PBEsol on r2SCAN geometries run on Al interstitial in a-Ti42C17N41, seeded in the largest open-volume sites and relaxed, site-averaged (remark: the same calculation in r2SCAN missed its lab check; a learned potential made the glass; some hops end in hardly any well; single hops understate the barrier to diffusion) finished: saddle-point energy of the lowest-barrier hop relative to bulk Al = 0.17 eV